Computed values

With DFT (r2SCAN), we obtain for Cr6Cu3KO12 [P-62m] a mean surface energy of the equilibrium shape of 0.66 J/m², a share of the equilibrium shape on its main form of face of 55 %, a flatness of the equilibrium shape of 2.55, an elongation of the equilibrium shape of 1, a sphericity of the equilibrium shape of 0.78 and a formation energy of a 5 nm particle of -1.888 eV per atom.
With DFT (r2SCAN), we obtain for Mg3Sc9B12F2 [P31m] a mean surface energy of the equilibrium shape of 0.78 J/m², a share of the equilibrium shape on its main form of face of 69 %, a flatness of the equilibrium shape of 4.73, an elongation of the equilibrium shape of 1, a sphericity of the equilibrium shape of 0.64 and a formation energy of a 5 nm particle of -0.900 eV per atom.
Calculations on D019 GaFe3 with DFT (r2SCAN) yield a mean surface energy of the equilibrium shape of 1.91 J/m², a share of the equilibrium shape on its main form of face of 36 %, a flatness of the equilibrium shape of 1, an elongation of the equilibrium shape of 1.11, a sphericity of the equilibrium shape of 0.95 and a formation energy of a 5 nm particle of 0.095 eV per atom.
Calculations on Sr19O18(O2)2 [P4/mmm] with DFT (r2SCAN) yield a mean surface energy of the equilibrium shape of 0.32 J/m², a share of the equilibrium shape on its main form of face of 62 %, a flatness of the equilibrium shape of 3.21, an elongation of the equilibrium shape of 1, a sphericity of the equilibrium shape of 0.68 and a formation energy of a 5 nm particle of -2.670 eV per atom.
With DFT (r2SCAN), we obtain for rock-salt ScSe [Fm-3m] a mean surface energy of the equilibrium shape of 0.44 J/m², a share of the equilibrium shape on its main form of face of 100 %, a flatness of the equilibrium shape of 1, an elongation of the equilibrium shape of 1 and a formation energy of a 5 nm particle of -1.718 eV per atom.
Calculations on RbBa4Nb13O22 [I4mm] with DFT (r2SCAN) yield a mean surface energy of the equilibrium shape of 0.65 J/m², a flatness of the equilibrium shape of 3.91 and a formation energy of a 5 nm particle of -2.586 eV per atom.
With DFT (r2SCAN), we obtain for Ir4Mn6CsAs2 [I4/mmm] a mean surface energy of the equilibrium shape of 0.68 J/m², a share of the equilibrium shape on its main form of face of 70 %, a flatness of the equilibrium shape of 4.51, an elongation of the equilibrium shape of 1, a sphericity of the equilibrium shape of 0.65 and a formation energy of a 5 nm particle of -0.371 eV per atom.
With DFT (r2SCAN), we obtain for SnAlTi4B3N [P-6m2] a mean surface energy of the equilibrium shape of 0.73 J/m², a share of the equilibrium shape on its main form of face of 79 %, a flatness of the equilibrium shape of 6.85, an elongation of the equilibrium shape of 1 and a formation energy of a 5 nm particle of -0.872 eV per atom.
With DFT (r2SCAN), we obtain for Ga13Cs3As10 [R-3] a mean surface energy of the equilibrium shape of 0.54 J/m², a share of the equilibrium shape on its main form of face of 29 %, a flatness of the equilibrium shape of 1, an elongation of the equilibrium shape of 1, a sphericity of the equilibrium shape of 0.96 and a formation energy of a 5 nm particle of -0.304 eV per atom.
Calculations on Pt4CaBa [F-43m] (face: (1 0 0)) with DFT (PBEsol) yield a mean surface energy of the equilibrium shape of 1.21 J/m², a flatness of the equilibrium shape of 1, an elongation of the equilibrium shape of 1, a sphericity of the equilibrium shape of 0.98, a formation energy of a 5 nm particle of -0.624 eV per atom and a share of the equilibrium shape on {100} of 16 %.
Calculations on BaSF [Cmce] with DFT (r2SCAN) yield a mean surface energy of the equilibrium shape of 0.46 J/m², a share of the equilibrium shape on its main form of face of 69 %, a flatness of the equilibrium shape of 1.21, an elongation of the equilibrium shape of 1.01, a sphericity of the equilibrium shape of 0.91 and a formation energy of a 5 nm particle of -2.834 eV per atom.
With DFT (r2SCAN), we obtain for ZnP2 [P41212] a mean surface energy of the equilibrium shape of 0.77 J/m², a share of the equilibrium shape on its main form of face of 45 %, a flatness of the equilibrium shape of 1.23, an elongation of the equilibrium shape of 1, a sphericity of the equilibrium shape of 0.92 and a formation energy of a 5 nm particle of -0.208 eV per atom.
With r2SCAN+rVV10, we obtain for Zn5NaS5I [Pca2_1] a mean surface energy of the equilibrium shape of 0.39 J/m², a share of the equilibrium shape on its main form of face of 58 %, a flatness of the equilibrium shape of 2.25 and a formation energy of a 5 nm particle of -0.936 eV per atom.
Calculations on TiZrO4 [C2/c] with DFT (r2SCAN) yield a mean surface energy of the equilibrium shape of 1.12 J/m², a share of the equilibrium shape on its main form of face of 31 %, a flatness of the equilibrium shape of 1.58, an elongation of the equilibrium shape of 1.24, a sphericity of the equilibrium shape of 0.88 and a formation energy of a 5 nm particle of -3.435 eV per atom.
With DFT (r2SCAN), we obtain for AlV2O4 [Imma] a mean surface energy of the equilibrium shape of 1.88 J/m², a share of the equilibrium shape on its main form of face of 21 %, a flatness of the equilibrium shape of 1.07, an elongation of the equilibrium shape of 1.08, a sphericity of the equilibrium shape of 0.95 and a formation energy of a 5 nm particle of -2.666 eV per atom.
Calculations on Rh2La9Te7 [Immm] with r2SCAN+rVV10 yield a mean surface energy of the equilibrium shape of 0.55 J/m², a share of the equilibrium shape on its main form of face of 59 %, a flatness of the equilibrium shape of 1.4, an elongation of the equilibrium shape of 1.01, a sphericity of the equilibrium shape of 0.80 and a formation energy of a 5 nm particle of -1.401 eV per atom.